Computed values

| formula | symmetry | system | theory | remark | result | experimental value |
|---|---|---|---|---|---|---|
| ScSbTe₃ | Cmc2₁, no. 36 | - | r2SCAN+rVV10 | doubtful | hole mass (harmonic mean over directions) 0.285 m_e | - |
| PtCu₃ | P4/nmm, no. 129 | - | EAM (force field) | - | volume 12.6 Å³/atom | - |
| YFeIrSi₂ | I-4m2, no. 119 | biaxial ε∥ = -1%, (001) plane | r²SCAN | - | density of states within about 0.2 eV of the Fermi level 0.428 states/eV per atom; energy relative to the unstrained cell 3.482 meV/atom; mean in-plane stress, positive in tension -3.522 GPa | - |
| A15 Cr₃Ru | - | - | r²SCAN | - | volume 12.1 Å³/atom | - |
| TiRuIr₂Si₅ | P3m1, no. 156 | - | PET-OMat-S (machine-learned potential) | without LO-TO splitting | highest zone-center phonon 325 cm-1 | - |
| ordered K₀.₂₅Na₀.₇₅I | Cmmm, no. 65 | - | SevenNet-0 (machine-learned potential) | - | shear modulus (Hill average) 5.77 GPa; Young's modulus (Hill average) 15.00 GPa; Poisson's ratio (Hill average) 0.299; longitudinal speed of sound in a polycrystal 2.426 km/s; transverse speed of sound in a polycrystal 1.300 km/s; elastic Debye temperature 129.2 K | - |
| CaV₃O₈ | P2₁/m, no. 11 | - | GGA-PBEsol | doubtful: the gap is so narrow that the bands may be inverted | hole mass (harmonic mean over directions) 1.350 m_e | - |
| titanium | Cccm, no. 66 | - | r²SCAN | - | density of states within about 0.2 eV of the Fermi level 1.939 states/eV per atom | - |
| beta-carborundum | - | - | QSGW | - | calculated smallest direct gap 6.171 eV | smallest direct gap 5.8 eV (3C, X5v-X1c critical point transition, assigned with band calculation, reflectivity) |
| LaSn₂TaO₆ | Fm-3m, no. 225 | - | SCAN+rVV10 | - | onset of strong absorption (10 per μm) 2.792 eV; reflectance at 589 nm 25.34 %; refractive index at 589 nm 3.013; refractive index at 193 nm 1.506; extinction coefficient at 193 nm 1.601 | - |
| Cs₅CuO₂Te | P4/mmm, no. 123 | - | DD-r2SCANH | - | calculated band gap 2.87 eV | - |
| wolframite-type gallium orthotantalate | - | biaxial ε∥ = +3%, (001) plane | MACE-MPA-0+D3(BJ) (machine-learned potential) | - | energy relative to the unstrained cell 18.53 meV/atom; mean in-plane stress, positive in tension 8.490 GPa | - |
| Ba₃SeO₆ | R-3, no. 148 | - | GGA-PBEsol | - | elastic constant C33 149.3 GPa; elastic constant C44 40.73 GPa; Poisson's ratio (Hill average) 0.393; longitudinal speed of sound in a polycrystal 4.710 km/s; transverse speed of sound in a polycrystal 1.981 km/s; elastic Debye temperature 267.2 K | - |
| CsCoC₄O₄ | I-4, no. 82 | biaxial ε∥ = -1%, (001) plane | DD-r2SCANH | - | calculated smallest direct gap 6.872 eV | - |
| W₄Ni | I4/m, no. 87 | - | SevenNet-l3i5 (machine-learned potential) | - | elastic constant C44 100.5 GPa; Poisson's ratio (Hill average) 0.375; longitudinal speed of sound in a polycrystal 4.554 km/s; transverse speed of sound in a polycrystal 2.035 km/s; elastic Debye temperature 274.4 K | - |
| AuAlGeSe4 | I-4 | - | HSEsol | - | calculated band gap 1.87 eV | - |
| Ca4PbBi2O2 | Pmm2 | - | AM05 | - | lowest optical phonon at the zone centre (negative if imaginary) 47.33 cm⁻¹ | - |
| ordered Sr₀.₅Ca₀.₅Sn₀.₅Ge₀.₅Se₂ | P1, no. 1 | - | r²SCAN | - | energy relative to the P2/m order -32.44 meV/atom | - |
| Nb2V2Pt | Pm | Pm order with 52% unlike pairs | revTPSS | - | calculated band gap 0.00 eV | - |
| CuGaSiTe₄ | I-4, no. 82 | fixed CuInSiTe₄ cell | rSCAN | - | electron effective mass 0.23 m_e | - |
| Fe₂PdNi₅ | Pmmm, no. 47 | - | r²SCAN | - | density of states within about 0.2 eV of the Fermi level 0.626 states/eV per atom; spin polarisation near the Fermi level -52.17 %; largest spin moment on one atom 3.201 μB | - |
| Ti₂Ag₂CoCuAl₂ | P-4m2, no. 115 | - | GGA-PBEsol | - | lowest optical phonon at the zone centre (negative if imaginary) 46.74 cm⁻¹ | - |
| Cs₂KYBr₆ | Fm-3m, no. 225 | biaxial ε∥ = +2.4%, (001) plane | GGA-PBEsol | - | electron effective mass 0.37 m_e | - |
| Ta2Ir12AlGa | I4/mmm | on the lattice of Ta2Co12AlGa | r²SCAN | - | density of states within about 0.4 eV of the Fermi level 0.462 states/eV per atom | - |
| Au₂AgIn | I4/mmm, no. 139 | fixed Au₂CuIn cell | optB86b-vdW | - | density of states within about 0.2 eV of the Fermi level 0.274 states/eV per atom; mean Fermi velocity 13.52 10⁵ m/s | - |
| PbHgTe₂ | C2/m, no. 12 | biaxial ε∥ = -0.8%, (010) plane | r²SCAN | - | volume 31.5 Å³/atom | - |
| Ir5Ag | P4/mmm | on the lattice of Ir5Cu | PET-OMAD-S (machine-learned potential) | - | shear modulus (Hill average) 212.8 GPa; Young's modulus (Hill average) 539.9 GPa; elastic constant C11 698.3 GPa; elastic constant C12 202.3 GPa; elastic constant C13 279.5 GPa; elastic constant C33 583.4 GPa | - |
| Sr₃Mg₂Sb₄ | C2/m, no. 12 | - | DFT-LDA | - | density of states within about 0.2 eV of the Fermi level 0.182 states/eV per atom | - |
| C₁₀H₁₂As₂O₄ | P-1, no. 2 | - | HSE06+D3 | - | electron effective mass 1.63 m_e | - |
| BeCo₂Si | P4/mmm, no. 123 | - | r2SCAN+rVV10 | - | volume 9.3 Å³/atom | - |
| Na₅BiO₅ | C2/m, no. 12 | - | GGA-PBEsol | doubtful | hole mass (harmonic mean over directions) 4.329 m_e | - |
| Mo₃VS₈ | P-6m2, no. 187 | pressurized to 3 GPa | SOGGA11 | - | magnetic moment 0.03 μB/atom | - |